Computed values

## Li2PdBr6 [P-31m], sheet, 1 layer
DFT-LDA results
enthalpy of formation: -1.1 eV atom⁻¹

## In2Te [C2/m]
DFT-LDA results
remark: doubtful: it includes the strain energy of another functional's geometry
enthalpy of formation: -0.1 eV atom⁻¹
experimental value: In2Te (phase not stated): formation enthalpy -19 kcal/mol (298 K)

## Ag2Te3 [Immm]
r2SCAN meta-GGA results
enthalpy of formation: 0.0 eV atom⁻¹

## MnPb2 [I4/mcm]
MACE-MPA-0 (machine-learned potential) results
remark: not the ground state
enthalpy of formation: 0.2 eV atom⁻¹

## CaLaAlS4 [P21/m]
SevenNet-l3i5 (machine-learned potential) results
enthalpy of formation: -1.8 eV atom⁻¹

## CaSb [P6_3/mmc]
MS-PBEl results
enthalpy of formation: -0.9 eV atom⁻¹

## Y5Sc3As8 [R-3m]
DFT-LDA results
remark: doubtful: it includes the strain energy of another functional's geometry
enthalpy of formation: -1.6 eV atom⁻¹

## LaAlSiO5 [C2/c]
DFT (PBEsol) results
enthalpy of formation: -3.2 eV atom⁻¹